{"compound": "Sr₂CrRuO₆", "space_group": "P6₃mc", "method": "r²SCAN", "atomic volume [Å^3/atom]": 12.3}
{"compound": "LiNbO₃ (LN)", "space_group": "C2/m", "method": "HSE", "calculated bandgap energy [eV]": 4.51, "experiment": "LiNbO3 (R3c): optical gap 3.78 eV (single crystal, indirect, non-reduced crystal, optical absorption)"}
{"compound": "InVI₃", "space_group": "R3c", "method": "r2SCAN+U+rVV10", "calculated direct band gap [eV]": 2.37}
{"compound": "K₂PtBr₆ (potassium hexabromoplatinate)", "space_group": "P2₁/c", "method": "GGA-PBE", "E_form [eV atom⁻¹]": -1.01, "experiment": "K2PtBr6 (Fm-3m): formation enthalpy -1040 kJ/mol (single crystal, 298 K)"}
{"compound": "RbGaH₂", "space_group": "Pnma", "method": "r²SCAN", "r2SCAN-calculated ε_inf": 4.75}
{"compound": "LiTi₄CrBi₂", "space_group": "I4/mcm", "system": "double counting: fixed, kelvin: 600", "method": "PBEsol+DMFT at 600 K with a fixed double counting, paramagnetic", "PM-state E_gap (DMFT) [eV]": 0.0, "DFT+DMFT mass enhancement factor": 1.3, "coefficient of the T-linear electronic heat capacity per formula unit in DMFT [mJ/(mol K²)]": 16.5, "largest long-time local moment (z component, paramagnetic DMFT) [Bohr magnetons]": 0.2, "largest equal-time local moment ⟨m_z²⟩^(1/2) from dynamical mean-field theory (DMFT) [Bohr magnetons]": 2.03}
{"compound": "TlNO2", "space_group": "Cmc21", "method": "GGA-PBEsol", "calculated density [g/cm3]": 5.86, "experiment": "TlNO2 (CsCl type, Pm-3m): density 5.7 g/cm³ (single crystal, displacement in xylene)"}
{"compound": "Li4SbO5", "space_group": "P-1", "method": "GGA-PBE", "net spin moment [μB/atom]": 0.10}
{"compound": "ZnMnSe₂", "space_group": "P4̄m2", "method": "GGA-PBEsol", "net spin moment [μB/atom]": 0.00}
{"compound": "TlAuS₂", "space_group": "P4bm", "method": "r²SCAN", "net spin moment [μB/atom]": 0.00}
{"compound": "MnFeO₃(OH)", "space_group": "Pm", "method": "r2SCAN+rVV10", "maximum magnetic moment on an individual atom [Bohr magnetons]": 3.82, "saturation magnetization [T]": 0.39, "energy advantage of parallel spin alignment over the best alternative arrangement [meV per magnetic atom]": -80}
{"compound": "V₅F₁₂", "space_group": "C2/m", "method": "r2SCAN+U", "remark": "the magnetic order is undecided", "net spin moment [μB/atom]": 0.76}
{"compound": "AgHgAlI₆", "space_group": "Fdd2", "method": "r2SCAN+D4", "calculated density [g/cm3]": 5.01, "signed distance to the hull of all other phases (positive above) [meV atom⁻¹]": 17}
{"compound": "TaNb₂B₂", "space_group": "P4/mbm", "method": "GGA-PBE", "atomic volume [Å^3/atom]": 12.8}
{"compound": "CsCuPdF6", "space_group": "Imma", "method": "r²SCAN", "E_form [eV atom⁻¹]": -2.01}
{"compound": "BeCN₂", "space_group": "R3m", "method": "r²SCAN", "atomic volume [Å^3/atom]": 9.0}
{"compound": "NaN3", "space_group": "R-3m", "method": "GGA-PBE", "E_form [eV atom⁻¹]": -0.07, "experiment": "formation enthalpy 5.19 kcal/mol (298 K)"}
{"compound": "KLuHf2O6", "space_group": "C2/m", "method": "r2SCAN+rVV10", "E_form [eV atom⁻¹]": -3.50}
{"compound": "BaOsIr₅P₂", "space_group": "P4/mmm", "method": "r²SCAN", "calculated density [g/cm3]": 14.43, "cohesive energy [eV atom⁻¹]": 6.36, "electronic DOS g(EF) [per eV per atom]": 0.47}
{"compound": "Ca6WMoO12", "space_group": "P-1", "method": "HSE", "calculated direct band gap [eV]": 4.13}
{"compound": "defect chalcopyrite CdAl₂Te₄", "method": "r2SCAN+rVV10", "net spin moment [μB/atom]": 0.00}
{"compound": "NaScRhAs", "space_group": "F4̄3m", "method": "r2SCAN+rVV10", "shear modulus μ [GPa]": 47, "modulus of elasticity [GPa]": 123}
{"compound": "Cs2CrF4", "space_group": "C2/m", "method": "r2SCAN+U", "net spin moment [μB/atom]": 0.00}
{"compound": "LiCrCl₃", "space_group": "Cc", "method": "r2SCAN+U", "atomic volume [Å^3/atom]": 20.3}